DFT results

Task: estimate the r2SCAN result for FeNi (space group P6$_3$/mmc, No. 194).
Answer: bare plasma frequency ω$_{pl}$ 6.80 eV, root mean square (RMS) electron velocity on the Fermi surface 4.62 ×10⁵ m/s, resistivity–mean free path product (ρλ) 6.41 ×10⁻¹⁶ Ω m², smallest intraband plasma frequency 6.49 eV, Drude plasma energy (maximum over directions) 6.94 eV and figure of merit ρλ along the optimal transport axis 5.96 ×10⁻¹⁶ Ω m²

Task: estimate the r2SCAN+rVV10 result for ZnCl$_6$ (space group P$\bar{1}$, No. 2).
Answer: E above hull 53 meV atom⁻¹, crystal binding energy relative to isolated atoms 2.04 eV atom⁻¹ and volumetric mass density 2.80 g/cm3